PBEsol run on molybdenum (Mo) (Im3̄m), Al solute substituting for Mo at the screw dislocation with Burgers vector 1/2⟨111⟩, Burgers vector b = 1/2⟨111⟩, ξ = ⟨111⟩, linear defect density of 1 per 8.1 Å finished: distance from Al to its nearest atom (in the bulk) = 2.74 Å, Löwdin charge of Al (in the bulk) = -0.62 e
r2SCAN run on added Al atom in a-SiCN:H (H content 21 at.%), for q = +2, averaged over cells with only the lowest-energy site of each counted (remark: this method missed its lab check; the glass is a bond-switching model; the guest binds to a flaw of the glass in some cells; charge or spin leaves the guest in some cells) finished: distance from Al to its nearest atom = 1.71 Å
r2SCAN run on ordinary-density a-SiO₂ from a bond-switching model, with one extra Al atom, for q = +2, averaged over cells with only the lowest-energy site of each counted (remark: this method missed its lab check; the glass is a bond-switching model) finished: distance from Al to its nearest atom = 1.90 Å
PBEsol run on titanium (Ti) (P6₃/mmc), Al substituting for Ti at an ⟨a⟩-type edge dislocation on the prismatic plane, b = 1/3⟨11-20⟩, ξ ∥ [0001], gliding on (11̄00), periodic images of the defect 9.2 Å apart along the line finished: distance from Al to its nearest atom (in the bulk) = 2.82 Å, Löwdin charge of Al (in the bulk) = -0.90 e
r2SCAN run on nickel monoaluminide (NiAl) (Pm3̄m), aluminum on a nickel site at an antiphase domain boundary lying on (112), displacement vector 1/2[111̄] finished: distance from Al to its nearest atom (on the site nearest the fault plane) = 2.398 Å, Bader charge of Al (far from the fault) = 0.00 e, distance from Al to its nearest atom (far from the fault) = 2.579 Å, relaxation volume (far from the fault) = 6.4 Å³
r2SCAN run on interstitial Al in a-C:H (36 at.% H), for q = 0, averaged over cells with only the lowest-energy site of each counted (remark: this method missed its lab check; the glass is a bond-switching model; an electronic state is unsure) finished: distance from Al to its nearest atom = 2.04 Å
PBEsol run on rhodium (Rh) (Fm3̄m), substitutional Al (Rh site) at the 1/2⟨110⟩ dislocation of edge character, 1/2⟨110⟩(111) slip system, dislocation line along ⟨112⟩, one defect every 9.3 Å along the dislocation finished: distance from Al to its nearest atom (in the bulk) = 2.67 Å, Löwdin charge of Al (in the bulk) = -0.47 e
r2SCAN run on an extra Al atom in amorphous SiOCN with 11% H, charge +2, mean over cells' lowest sites (remark: this method missed its lab check; the glass is a bond-switching model; charge or spin leaves the guest in some cells) finished: distance from Al to its nearest atom = 1.80 Å